cubic yttrium(III) oxide, O interstitial, charge +1, spin 1/2, about C1 symmetry, nucleus: O with 1 O at 1.32 Å and 3 Y at 2.31 to 2.60 Å, 1.32 Å from the atom with the most spin by hybrid DFT (HSE06) → principal component of A(¹⁷O) with the smallest absolute value 35.6 MHz, ¹⁷O HFC principal value A_ii (second largest in magnitude) 39.1 MHz, oxygen-17 hyperfine interaction tensor eigenvalue farthest from zero -171 MHz, core contribution to the ¹⁷O Fermi contact term 56.0 MHz